Relaxed structures from a DFT study of an O vacancy holding one H in amorphous In-La oxide (In:La = 5:1)

They can include metastable forms and reference structures, such as a clean host or a free molecule. Learned potentials proposed many of the starting structures, and made any amorphous part.

A periodic cell (HIn50La10O89, charge -1), relaxed in HSE06:
150
Lattice="12.7998 0 0 0 12.7998 0 0 0 12.7998" pbc="T T T"
O 12.643 8.161 0.023
O 11.669 3.437 0.121
La 1.623 2.982 0.251
In 1.534 6.652 0.289
In 11.173 1.408 0.656
O 4.763 8.857 0.814
In 8.095 0.569 0.883
O 9.568 6.103 0.907
In 1.079 11.867 0.976
O 10.024 12.216 1.071
O 3.086 5.478 1.183
O 6.347 1.845 1.282
In 4.782 6.734 1.306
In 6.538 10.021 1.269
O 0.251 0.952 1.464
O 3.581 2.361 1.462
In 11.149 4.88 1.452
In 4.62 0.468 1.748
O 12.78 6.167 1.722
O 9.42 2.02 1.83
O 6.71 12.102 1.773
O 6.862 6.209 1.893
O 10.678 8.543 1.892
O 2.106 8.168 2.071
O 3.047 11.788 2.071
In 12.753 8.467 2.206
La 7.367 3.73 2.311
O 8.196 9.406 2.258
In 3.527 9.709 2.326
In 9.987 10.519 2.344
O 0.214 10.582 2.444
O 0.896 3.616 2.482
In 3.192 4.11 2.821
La 8.903 7.266 3.127
O 5.455 10.259 3.183
O 5.277 4.086 3.341
O 4.511 7.136 3.334
In 0.777 1.739 3.379
O 10.841 4.965 3.449
In 0.206 5.351 3.722
O 9.137 12.105 3.744
In 9.643 1.344 3.846
O 4.868 0.268 3.888
In 6.866 12.172 3.881
O 11.661 1.542 4.149
O 0.245 7.551 4.146
O 2.697 2.506 4.214
O 7.955 4.993 4.208
In 2.534 7.485 4.218
O 10.934 10.045 4.211
O 1.268 12.728 4.217
O 7.518 1.465 4.331
O 2.278 5.367 4.279
In 6.005 6.006 4.358
O 2.92 9.831 4.399
In 3.162 11.965 4.43
In 12.774 11.162 4.505
O 7.318 7.688 4.919
In 5.827 9.198 4.933
La 5.101 2.394 5.121
O 10.03 7.165 5.278
O 7.319 10.769 5.346
H 4.806 7.877 5.53
O 12.706 4.385 5.576
La 9.876 4.795 5.631
In 11.737 8.436 5.594
In 9.57 11.098 5.601
O 9.773 2.28 5.897
In 1.907 3.406 5.894
O 5.089 5.089 6.001
O 11.503 12.084 6.022
O 0.477 9.948 6.188
In 11.659 1.317 6.294
O 2.513 7.629 6.314
O 2.801 11.829 6.495
In 7.956 1.455 6.59
In 2.712 9.721 6.726
O 0.744 1.89 6.797
O 3.546 2.169 6.808
In 8.742 7.94 6.845
O 10.229 9.551 6.825
O 4.98 10.034 6.835
O 6.073 0.441 6.876
O 6.668 3.017 6.9
O 8.763 12.389 7.099
In 3.708 6.153 7.225
O 12.199 7.364 7.285
O 2.09 4.787 7.406
In 0.057 5.434 7.375
O 8.323 5.878 7.427
In 6.654 11.27 7.373
In 2.163 0.606 7.63
In 6.491 4.926 7.634
O 10.928 4.648 7.835
O 7.35 9.169 7.858
In 5.379 8.273 8.007
La 12.022 10.91 8.116
O 11.158 0.983 8.458
La 5.169 1.853 8.606
O 3.105 9.119 8.772
In 10.606 2.937 8.886
O 4.844 4.213 8.873
O 9.605 7.821 8.923
O 8.599 2.022 8.973
O 0.832 12.372 9.003
In 9.122 0.002 9.194
In 11.623 7.553 9.267
O 2.986 1.443 9.385
O 0.442 6.071 9.386
O 7.289 11.701 9.366
O 3.31 6.18 9.519
In 1.877 7.656 9.55
La 2.372 3.995 9.744
In 9.031 5.974 9.673
O 0.139 9.113 9.692
O 7.18 4.981 9.833
O 10.283 11.215 9.755
O 12.611 3.08 9.871
O 5.769 8.117 10.109
O 4.516 11.717 10.139
In 12.677 0.961 10.232
In 5.252 5.963 10.268
La 8.043 9.342 10.3
O 9.814 4.107 10.462
In 7.9 3.123 10.716
O 6.224 1.876 10.774
O 11.018 6.515 11.007
In 2.977 12.79 11.014
In 11.972 4.678 11.089
In 6.273 12.392 11.142
La 4.254 9.575 11.19
O 8.412 7.214 11.371
O 11.01 0.817 11.481
O 3.563 3.429 11.559
O 2.281 8.077 11.598
O 8.275 0.101 11.7
O 1.355 1.039 11.732
In 0.724 9.641 11.661
O 1.095 4.963 11.852
In 10.424 11.544 11.856
O 9.671 9.616 12.018
O 6.464 10.403 11.997
O 2.329 10.984 12.149
O 5.516 6.076 12.271
O 12.431 11.233 12.342
O 4.604 0.402 12.433
In 5.122 2.559 12.489
O 7.467 3.856 12.642
In 10.451 7.818 12.64
In 7.58 5.946 12.697

A periodic cell (HIn50La10O89, charge +1), relaxed in r2SCAN:
150
Lattice="12.7998 0 0 0 12.7998 0 0 0 12.7998" pbc="T T T"
O 11.665 3.411 0.134
La 1.577 3.013 0.282
In 1.512 6.648 0.266
In 11.157 1.381 0.625
O 4.761 8.941 0.805
In 8.085 0.582 0.887
O 9.432 6.001 0.966
In 1.102 11.857 1.002
O 9.974 12.226 0.988
O 3.105 5.527 1.234
In 6.564 10.052 1.238
In 4.702 6.872 1.33
O 0.261 0.949 1.433
O 6.316 1.83 1.365
O 3.599 2.417 1.406
In 11.104 4.86 1.464
In 4.616 0.434 1.719
O 12.766 6.145 1.701
O 9.433 2.055 1.819
O 6.722 12.108 1.759
O 6.714 6.246 1.941
O 10.65 8.469 1.891
O 2.118 8.139 2.054
O 3.009 11.813 2.094
In 12.737 8.428 2.185
La 7.441 3.658 2.289
O 8.161 9.386 2.315
In 3.494 9.734 2.32
In 9.976 10.488 2.283
O 0.171 10.558 2.42
O 0.878 3.603 2.489
In 3.189 4.084 2.814
O 5.426 10.325 3.148
La 8.934 7.258 3.162
In 0.776 1.691 3.369
O 5.26 4.082 3.428
O 10.85 5.025 3.472
O 4.578 7.409 3.53
In 0.213 5.331 3.714
O 9.177 12.076 3.684
In 9.654 1.321 3.832
O 4.865 0.205 3.85
In 6.894 12.136 3.863
O 11.667 1.532 4.143
O 8.028 4.986 4.124
In 6.076 5.946 4.096
O 2.688 2.448 4.165
O 0.252 7.525 4.152
In 2.496 7.481 4.243
O 10.925 9.966 4.187
O 7.531 1.45 4.281
O 2.313 5.336 4.297
O 1.263 12.703 4.288
O 2.901 9.793 4.398
In 12.769 11.113 4.496
In 3.166 11.927 4.468
In 5.82 9.159 4.792
La 5.083 2.232 5.029
O 7.148 7.608 4.997
O 9.968 7.158 5.333
O 7.371 10.692 5.281
O 12.694 4.355 5.568
La 9.891 4.759 5.639
In 11.727 8.405 5.598
In 9.581 11.042 5.561
O 9.768 2.265 5.896
In 1.885 3.366 5.86
O 11.512 12.036 6.013
O 5.41 5.583 6.121
O 0.511 9.9 6.187
In 11.644 1.275 6.286
H 5.743 6.481 6.335
O 2.72 7.571 6.32
O 2.888 11.783 6.55
In 7.94 1.437 6.569
O 4.982 9.817 6.622
O 6.057 0.341 6.726
O 3.514 2.098 6.73
In 2.717 9.667 6.745
O 0.704 1.901 6.843
O 6.58 2.982 6.789
In 8.763 7.922 6.942
O 10.267 9.532 6.855
O 8.761 12.35 7.04
O 12.235 7.364 7.298
In 6.697 11.208 7.301
O 2.067 4.721 7.421
In 0.041 5.41 7.373
In 3.686 6.069 7.477
In 2.101 0.554 7.601
O 8.338 5.835 7.554
In 6.622 4.738 7.835
O 7.389 9.228 7.829
O 10.91 4.669 7.851
In 5.408 8.256 8.116
La 12.031 10.819 8.115
O 11.126 0.956 8.457
La 5.089 1.68 8.51
O 4.732 4.201 8.649
O 8.528 2.024 8.846
O 3.119 9.082 8.794
In 10.527 2.939 8.851
O 9.582 7.802 8.989
O 0.844 12.32 9.032
In 9.159 0.006 9.112
O 2.886 1.518 9.338
In 11.604 7.492 9.287
O 7.283 11.816 9.344
O 0.425 6.02 9.403
O 3.277 6.108 9.618
In 1.87 7.625 9.607
La 2.171 3.863 9.707
O 0.133 9.065 9.717
O 12.54 3.075 9.828
In 8.954 5.945 9.79
O 10.236 11.163 9.762
O 7.09 4.849 9.967
O 4.499 11.889 10.004
O 5.909 8.6 10.084
In 12.639 0.95 10.185
La 8.066 9.45 10.303
O 9.742 4.018 10.516
In 4.986 5.277 10.564
O 6.003 1.986 10.653
In 7.916 2.865 10.84
In 2.919 0.016 10.97
O 10.956 6.456 11.033
In 11.903 4.625 11.109
In 6.231 12.545 11.085
La 4.299 9.639 11.176
O 10.98 0.781 11.439
O 3.765 3.749 11.476
O 8.418 7.251 11.456
O 8.14 0.736 11.639
O 1.358 1.216 11.634
O 2.3 8.088 11.637
In 0.76 9.635 11.672
O 1.062 4.939 11.846
In 10.53 11.491 11.832
O 6.527 10.629 12.016
O 2.351 11.042 12.147
O 5.454 6.399 12.208
O 9.633 9.668 12.183
O 12.505 11.276 12.309
O 4.551 0.462 12.414
In 5.13 2.607 12.534
O 7.184 3.873 12.649
In 10.37 7.779 12.641
In 7.45 5.978 12.704
O 12.603 8.157 12.798

A periodic cell (HIn50La10O89, charge +1), relaxed in HSE06:
150
Lattice="12.7998 0 0 0 12.7998 0 0 0 12.7998" pbc="T T T"
O 12.62 8.134 0.017
O 11.623 3.408 0.172
La 1.56 3 0.296
In 1.5 6.635 0.27
In 11.153 1.361 0.647
O 4.769 8.939 0.8
In 8.076 0.58 0.887
O 9.454 6.036 0.969
In 1.105 11.823 1.046
O 9.953 12.196 0.98
O 3.097 5.525 1.219
In 6.557 10.067 1.241
In 4.699 6.861 1.3
O 0.265 0.932 1.432
O 6.298 1.833 1.356
O 3.584 2.419 1.397
In 11.098 4.879 1.486
In 4.607 0.438 1.723
O 12.767 6.132 1.713
O 9.416 2.021 1.835
O 6.723 12.119 1.775
O 6.707 6.211 1.915
O 10.656 8.496 1.892
O 2.111 8.15 2.069
O 3.034 11.777 2.082
In 12.739 8.429 2.197
La 7.408 3.659 2.279
O 8.168 9.388 2.274
In 3.522 9.703 2.339
In 9.967 10.495 2.31
O 0.876 3.583 2.489
O 0.209 10.536 2.473
In 3.186 4.084 2.808
O 5.449 10.306 3.149
La 8.904 7.276 3.153
In 0.764 1.688 3.377
O 5.253 4.067 3.436
O 10.868 5.005 3.488
O 4.55 7.369 3.467
In 0.225 5.324 3.714
O 9.177 12.08 3.702
In 9.643 1.319 3.845
O 4.852 0.198 3.853
In 6.896 12.148 3.866
O 11.659 1.503 4.148
O 8.025 4.996 4.094
In 6.057 5.948 4.072
O 2.679 2.466 4.171
O 0.244 7.519 4.154
In 2.502 7.467 4.23
O 10.92 9.991 4.201
O 1.269 12.685 4.236
O 7.516 1.432 4.302
O 2.309 5.344 4.262
O 2.965 9.786 4.415
In 12.765 11.12 4.521
In 3.158 11.913 4.46
In 5.837 9.194 4.817
O 7.113 7.617 4.908
La 5.071 2.22 5.03
O 9.941 7.185 5.324
O 7.367 10.725 5.294
O 12.73 4.364 5.566
La 9.883 4.779 5.616
In 11.725 8.405 5.59
In 9.591 11.058 5.578
O 9.755 2.272 5.88
In 1.884 3.354 5.875
O 11.52 12.039 6.041
O 5.413 5.609 6.106
O 0.511 9.885 6.179
In 11.63 1.278 6.291
H 5.731 6.508 6.312
O 2.742 7.567 6.3
O 2.852 11.772 6.534
In 7.928 1.452 6.573
O 5.008 9.825 6.647
O 3.516 2.089 6.717
In 2.736 9.655 6.738
O 6.062 0.357 6.79
O 0.71 1.864 6.801
O 6.575 3 6.778
O 10.281 9.548 6.857
In 8.823 7.93 6.99
O 8.761 12.372 7.034
O 12.172 7.346 7.293
In 6.711 11.218 7.319
O 2.069 4.716 7.425
In 0.046 5.421 7.361
In 3.687 6.072 7.479
In 2.103 0.548 7.601
O 8.34 5.851 7.563
O 10.922 4.643 7.793
In 6.622 4.762 7.81
O 7.412 9.219 7.821
In 5.428 8.256 8.125
La 12.058 10.796 8.12
O 11.114 1.009 8.452
La 5.076 1.741 8.508
O 4.739 4.222 8.625
In 10.508 2.967 8.837
O 3.099 9.086 8.785
O 8.529 2.019 8.858
O 9.607 7.792 9.016
O 0.801 12.35 9.007
In 9.173 0.008 9.091
O 2.888 1.516 9.322
In 11.625 7.475 9.308
O 0.459 6.049 9.374
O 7.316 11.792 9.357
O 3.279 6.099 9.62
In 1.892 7.633 9.621
La 2.151 3.891 9.726
O 0.129 9.059 9.739
O 12.519 3.101 9.833
In 8.937 5.949 9.798
O 10.279 11.208 9.756
O 7.082 4.839 9.943
O 4.494 11.883 10.046
O 5.899 8.653 10.079
In 12.629 0.981 10.166
La 8.063 9.447 10.305
O 9.727 4.028 10.5
In 4.988 5.269 10.55
O 5.999 1.977 10.651
In 7.904 2.863 10.836
In 2.923 0.041 10.985
O 10.976 6.44 11.046
In 6.24 12.546 11.073
In 11.867 4.592 11.154
La 4.297 9.67 11.186
O 8.408 7.229 11.447
O 11.028 0.752 11.475
O 3.777 3.741 11.452
O 1.362 1.263 11.594
O 2.301 8.088 11.645
O 8.124 0.758 11.655
In 0.763 9.62 11.689
In 10.558 11.47 11.833
O 1.038 4.918 11.852
O 6.533 10.644 12.028
O 9.673 9.632 12.094
O 2.322 11.066 12.125
O 5.463 6.371 12.195
O 4.548 0.465 12.424
O 12.489 11.197 12.413
In 5.115 2.588 12.522
O 7.214 3.871 12.647
In 10.389 7.778 12.646
In 7.455 5.968 12.701

A periodic cell (HIn50La10O89, charge +1), relaxed in r2SCAN:
150
Lattice="12.7998 0 0 0 12.7998 0 0 0 12.7998" pbc="T T T"
O 11.725 3.509 0.167
La 1.637 3.021 0.281
In 1.555 6.695 0.255
In 11.131 1.496 0.667
In 1.013 12.024 0.837
In 8.129 0.526 0.896
O 4.714 8.948 0.87
O 9.465 6.043 0.965
O 10.063 12.258 1.086
O 6.421 1.824 1.315
O 3.14 5.633 1.318
In 6.531 10.053 1.297
O 3.644 2.437 1.421
O 0.196 1.069 1.5
In 11.159 4.955 1.491
In 4.771 6.915 1.469
O 0.031 6.216 1.702
In 4.643 0.497 1.77
O 9.411 2.082 1.835
O 6.727 12.11 1.799
O 2.082 8.283 1.949
O 10.612 8.511 1.857
O 6.788 6.313 1.998
In 12.689 8.532 2.12
In 3.37 9.983 2.15
O 2.923 12.038 2.072
La 7.442 3.713 2.261
In 9.966 10.523 2.319
O 0.119 10.686 2.311
O 8.131 9.424 2.402
O 1.022 3.7 2.519
In 3.241 4.143 2.857
O 5.306 10.4 3.144
La 8.957 7.28 3.173
O 5.33 4.105 3.305
In 0.785 1.784 3.398
O 10.934 5.077 3.509
In 0.294 5.408 3.747
O 4.631 7.437 3.668
O 9.163 12.135 3.726
O 4.881 0.33 3.892
In 9.668 1.371 3.868
In 6.878 12.223 3.916
In 2.428 7.749 4.028
O 0.214 7.614 4.08
O 11.678 1.689 4.196
O 2.749 2.529 4.242
O 8.063 4.946 4.171
O 2.671 9.996 4.233
O 10.958 9.994 4.177
O 7.536 1.522 4.338
In 6.129 5.912 4.289
O 1.238 0.025 4.388
O 2.462 5.55 4.365
In 0.026 11.139 4.448
In 3.163 12.07 4.469
In 5.841 9.15 4.693
O 7.205 7.623 5.005
La 5.16 2.393 5.158
O 9.996 7.157 5.33
O 7.356 10.699 5.25
O 0.042 4.317 5.548
In 11.74 8.439 5.614
In 9.593 11.063 5.559
La 9.898 4.756 5.683
O 9.781 2.26 5.946
O 5.202 4.956 5.933
In 1.905 3.219 5.996
O 11.515 12.071 5.962
O 2.485 7.772 6.109
O 0.475 9.967 6.214
In 11.668 1.289 6.322
In 3.534 6.069 6.4
O 4.928 9.753 6.516
In 7.974 1.427 6.623
O 2.92 11.84 6.567
O 6.076 0.327 6.723
In 2.672 9.763 6.712
O 10.262 9.54 6.848
O 3.533 2.056 6.88
In 8.72 7.907 6.875
O 0.702 1.878 7.043
O 6.622 2.929 7.036
O 8.77 12.329 7.069
O 12.227 7.27 7.249
In 6.663 11.155 7.26
O 2.174 4.784 7.393
In 0.074 5.336 7.376
O 8.269 5.808 7.49
In 2.144 0.522 7.758
In 6.385 4.875 7.761
O 7.317 9.164 7.763
O 10.997 4.5 7.87
In 5.315 8.132 7.953
La 11.967 10.939 8.123
O 11.2 0.823 8.515
La 5.196 1.588 8.616
O 3.159 8.972 8.673
H 3.943 6.242 8.926
O 9.59 7.776 8.916
O 8.637 1.98 8.958
In 10.683 2.806 8.996
O 4.771 4.013 8.953
In 11.619 7.509 9.227
O 0.942 12.25 9.172
In 9.097 12.745 9.17
O 7.203 11.752 9.289
O 0.502 5.981 9.371
O 2.966 1.455 9.517
In 1.862 7.607 9.495
La 2.36 3.835 9.638
O 0.148 9.075 9.62
In 8.986 5.929 9.697
O 3.465 6.179 9.776
O 10.195 11.115 9.766
O 7.112 4.908 9.895
O 5.894 8.416 9.935
O 12.681 2.963 10.002
O 4.509 11.69 10.094
La 8.042 9.381 10.244
In 12.704 0.784 10.409
O 9.805 4.058 10.506
In 7.921 3.061 10.72
O 6.246 1.824 10.781
In 5.129 5.177 10.771
O 11.039 6.482 10.987
In 12.024 4.665 11.104
In 2.988 12.66 11.063
La 4.345 9.391 11.178
In 6.267 12.333 11.154
O 8.473 7.223 11.396
O 10.928 0.913 11.486
O 2.23 8.06 11.534
O 3.794 3.709 11.587
In 0.711 9.674 11.597
O 8.294 0.048 11.689
O 1.182 4.961 11.844
O 1.426 0.928 11.925
In 10.347 11.58 11.853
O 6.475 10.383 12.025
O 12.454 11.42 12.034
O 9.58 9.678 12.162
O 5.479 6.523 12.274
O 2.351 10.897 12.269
O 4.629 0.383 12.449
In 5.188 2.517 12.53
O 7.131 3.977 12.561
In 10.381 7.82 12.585
In 7.492 6.084 12.751
O 12.574 8.228 12.764

A periodic cell (HIn50La10O89, charge +1), relaxed in HSE06:
150
Lattice="12.7998 0 0 0 12.7998 0 0 0 12.7998" pbc="T T T"
O 11.692 3.497 0.183
La 1.625 3.004 0.291
In 1.557 6.685 0.262
In 11.146 1.464 0.677
In 8.122 0.526 0.896
O 4.738 8.942 0.863
In 1.02 11.957 0.904
O 9.511 6.085 0.958
O 10.035 12.226 1.081
O 6.399 1.824 1.311
O 3.15 5.646 1.321
In 6.546 10.066 1.286
O 3.628 2.43 1.419
In 4.798 6.902 1.446
O 0.222 1.036 1.491
In 11.17 4.963 1.501
O 0.049 6.195 1.719
In 4.63 0.496 1.774
O 9.411 2.044 1.844
O 6.731 12.118 1.808
O 10.632 8.54 1.859
O 6.81 6.286 1.977
O 2.098 8.29 1.982
In 12.704 8.527 2.142
O 2.958 11.973 2.06
In 3.439 9.935 2.212
La 7.417 3.702 2.255
In 9.963 10.528 2.347
O 8.151 9.417 2.355
O 0.162 10.653 2.391
O 1.015 3.676 2.519
In 3.236 4.143 2.852
O 5.373 10.369 3.145
La 8.942 7.295 3.153
O 5.323 4.094 3.307
In 0.771 1.776 3.401
O 10.949 5.049 3.51
O 4.646 7.424 3.639
In 0.304 5.398 3.748
O 9.161 12.129 3.748
O 4.865 0.309 3.894
In 9.653 1.358 3.873
In 6.872 12.205 3.913
In 2.442 7.712 4.028
O 8.059 4.949 4.144
O 0.214 7.603 4.088
O 11.667 1.643 4.194
O 2.738 2.543 4.242
O 10.941 10.014 4.198
O 1.243 0.001 4.335
O 2.46 5.542 4.349
In 6.128 5.91 4.277
O 2.792 9.965 4.282
O 7.517 1.49 4.354
In 12.794 11.157 4.484
In 3.153 12.057 4.477
In 5.838 9.145 4.723
O 7.203 7.624 4.969
La 5.142 2.385 5.148
O 9.98 7.167 5.317
O 7.35 10.714 5.272
O 0.066 4.335 5.55
La 9.886 4.772 5.645
In 11.729 8.437 5.608
In 9.586 11.07 5.583
O 9.76 2.266 5.927
O 5.202 4.971 5.921
In 1.904 3.221 5.996
O 11.511 12.072 6.002
O 2.516 7.755 6.096
O 0.476 9.956 6.195
In 11.643 1.292 6.325
In 3.545 6.06 6.437
O 4.946 9.748 6.541
In 7.951 1.426 6.612
O 2.883 11.826 6.56
In 2.685 9.747 6.689
O 6.074 0.32 6.786
O 3.534 2.044 6.847
O 10.255 9.54 6.846
In 8.731 7.905 6.884
O 0.703 1.848 6.977
O 6.603 2.928 7.018
O 8.772 12.354 7.076
O 12.212 7.287 7.251
In 6.675 11.153 7.282
O 2.17 4.775 7.396
In 0.077 5.365 7.361
O 8.237 5.818 7.495
In 2.134 0.522 7.736
In 6.371 4.867 7.749
O 10.988 4.537 7.801
O 7.323 9.148 7.768
In 5.306 8.143 7.983
La 11.983 10.911 8.127
O 11.177 0.916 8.5
La 5.165 1.626 8.607
O 3.14 8.979 8.662
In 10.631 2.88 8.935
O 4.742 4.036 8.931
H 3.927 6.225 8.948
O 9.602 7.759 8.917
O 8.623 1.988 8.974
O 0.869 12.297 9.125
In 11.625 7.495 9.238
In 9.105 12.763 9.168
O 0.527 6.012 9.348
O 7.245 11.713 9.31
O 2.939 1.474 9.474
In 1.872 7.627 9.519
La 2.34 3.865 9.658
In 8.943 5.938 9.683
O 0.137 9.069 9.652
O 3.455 6.175 9.796
O 10.248 11.181 9.764
O 12.636 3.035 9.945
O 7.09 4.886 9.889
O 5.859 8.481 9.952
O 4.503 11.749 10.109
La 8.03 9.37 10.244
In 12.683 0.892 10.322
O 9.787 4.091 10.47
In 7.914 3.055 10.723
O 6.219 1.845 10.768
In 5.12 5.163 10.758
O 11.072 6.491 11.008
In 11.996 4.658 11.134
In 6.276 12.358 11.139
In 2.972 12.718 11.071
La 4.33 9.476 11.188
O 8.462 7.201 11.377
O 10.985 0.862 11.514
O 3.801 3.697 11.578
O 2.248 8.073 11.551
In 0.715 9.656 11.623
O 8.275 0.113 11.694
O 1.392 1.022 11.831
O 1.162 4.945 11.855
In 10.387 11.558 11.859
O 6.476 10.418 12.028
O 9.613 9.648 12.074
O 2.329 10.951 12.209
O 12.438 11.31 12.21
O 5.515 6.445 12.285
O 4.616 0.393 12.459
In 5.173 2.497 12.526
O 7.225 3.949 12.581
In 10.41 7.826 12.589
In 7.528 6.051 12.743
O 12.613 8.195 12.797

A periodic cell (HIn50La10O89, charge +1), relaxed in r2SCAN:
150
Lattice="12.7998 0 0 0 12.7998 0 0 0 12.7998" pbc="T T T"
O 12.621 8.242 0.011
O 11.708 3.534 0.207
La 1.627 3.009 0.329
In 1.575 6.696 0.3
In 11.084 1.538 0.675
O 4.731 8.9 0.839
In 8.089 0.602 0.875
In 0.999 11.987 0.858
O 9.476 6.077 0.968
O 10.059 12.312 1.085
In 6.571 10.004 1.218
O 6.366 1.861 1.359
O 3.695 2.516 1.428
O 3.148 5.609 1.378
O 0.147 1.057 1.475
In 11.141 4.983 1.528
In 4.818 6.849 1.486
In 4.621 0.508 1.708
O 6.705 12.087 1.665
O 9.361 2.122 1.847
O 0.03 6.228 1.757
O 10.647 8.488 1.922
O 6.8 6.149 1.98
O 2.104 8.235 1.985
O 2.927 11.988 2.022
In 3.395 9.93 2.113
In 12.727 8.506 2.201
In 10.046 10.522 2.305
O 0.009 10.681 2.304
La 7.352 3.734 2.442
O 8.162 9.446 2.366
O 1.003 3.669 2.52
In 3.216 4.141 2.935
O 5.371 10.366 3.07
La 8.874 7.282 3.171
In 0.703 1.752 3.391
O 10.892 5.102 3.543
O 4.728 7.414 3.608
O 9.18 12.077 3.69
O 4.856 0.193 3.826
In 9.648 1.317 3.827
O 5.23 4.193 3.765
In 0.297 5.396 3.779
In 6.899 12.116 3.78
In 2.561 7.628 4.077
O 7.451 1.415 4.249
O 11.642 1.661 4.229
O 2.715 2.405 4.191
O 0.302 7.599 4.191
O 2.748 9.919 4.218
O 10.959 9.969 4.235
O 7.96 5.001 4.341
O 1.193 12.737 4.259
O 2.412 5.507 4.398
In 3.098 12.004 4.4
In 12.732 11.146 4.523
In 6.036 5.984 4.641
In 5.808 9.175 4.673
La 5.059 2.137 5.127
O 7.196 7.705 5.093
O 7.368 10.706 5.245
O 9.895 7.237 5.262
O 0.056 4.217 5.49
In 9.593 11.06 5.57
La 9.932 4.79 5.718
In 11.713 8.342 5.669
O 9.638 2.251 5.776
In 1.856 3.057 5.951
O 11.469 12.134 6.018
O 3.199 7.822 6.051
O 0.457 9.861 6.262
In 11.546 1.45 6.415
In 7.907 1.453 6.536
O 5.002 9.886 6.506
O 2.84 11.809 6.508
In 2.666 9.748 6.69
O 6.044 0.395 6.784
O 6.582 3.061 6.803
O 5.349 6.2 6.771
O 3.529 1.977 6.877
In 8.743 7.923 6.93
O 10.275 9.533 6.896
O 0.71 1.677 6.983
O 8.703 12.342 7.048
In 3.239 6.067 7.108
O 11.708 6.796 7.168
In 6.675 11.204 7.24
In 12.761 5.018 7.446
O 2.037 4.451 7.46
O 11.178 3.632 7.558
O 8.461 5.793 7.584
H 1.443 7.101 7.657
In 2.178 0.462 7.815
In 6.612 4.836 7.86
In 5.3 8.298 7.877
O 7.296 9.162 7.871
La 11.927 10.999 8.152
O 11.146 0.654 8.568
La 5.223 1.738 8.646
O 3.307 9.01 8.641
O 4.91 4.042 8.874
O 8.599 1.983 8.993
O 9.595 7.839 8.997
In 9.032 12.727 9.142
In 11.629 7.412 9.194
In 10.74 2.587 9.274
O 3.301 6.056 9.317
O 7.156 11.726 9.29
O 1.006 12.175 9.254
O 0.199 5.691 9.433
In 1.873 7.589 9.394
O 3.054 1.367 9.563
O 0.123 9.008 9.581
La 2.352 3.825 9.781
O 5.706 7.698 9.799
O 10.086 11.062 9.791
In 9.008 6.013 9.856
O 7.173 4.95 9.988
O 12.755 2.816 10.195
O 4.508 11.44 10.226
La 8.156 9.406 10.286
O 9.869 4.082 10.498
In 5.049 5.607 10.469
In 12.779 0.632 10.583
O 6.283 1.812 10.81
In 7.936 3.086 10.759
In 12.032 4.68 11.139
O 10.987 6.524 11.053
In 3.023 12.554 11.084
La 4.373 9.214 11.163
In 6.244 12.289 11.165
O 2.238 7.978 11.447
O 10.89 0.972 11.464
O 3.906 3.868 11.508
O 8.413 7.299 11.49
In 0.696 9.638 11.561
O 8.27 12.78 11.703
O 1.188 4.962 11.919
O 6.503 10.249 11.932
O 12.45 11.468 11.927
In 10.309 11.628 11.86
O 1.527 0.833 12.044
O 9.627 9.704 12.225
O 5.467 6.506 12.291
O 2.328 10.783 12.299
O 4.642 0.423 12.405
In 5.228 2.641 12.496
O 7.276 3.888 12.657
In 7.478 5.994 12.745
In 10.399 7.832 12.658
